DFT results

Q: What does CCSD(T)//ωB97X-D3(BJ) give for the ionizing electron–Mn(CO)3 collision producing Mn(CO)2 + CO⁺ + 2e in the gas phase (remark: not checked against measurements; spin-contaminated)?
A: The thermochemical threshold energy at 0 K is 14.96 eV.

Q: What does ωB97M-V//ωB97X-D3(BJ) give for the loss of Br⁻ from InBr3(CO) on gas-phase electron attachment to leave neutral InBr2(CO) (remark: not checked against measurements)?
A: The thermochemical threshold energy at 0 K is 0.00 eV.

Q: What does r²SCAN-D4//ωB97X-D3(BJ) give for the gas-phase dissociative ionization e⁻ + AlMe2(OtBu) → AlMe(OtBu)⁺ + CH3 + 2 e⁻ (remark: not checked against measurements)?
A: The thermochemical threshold energy at 0 K is 9.55 eV.

Task: estimate the ωB97M-V//ωB97X-D3(BJ) result for the electron-induced fragmentation of a free SiH2(NSi2H6) molecule into SiH2 + NSi2H6⁺ + 2e⁻ with the ion in a rearranged structure (remark: not checked against measurements).
Answer: thermochemical threshold energy at 0 K 9.33 eV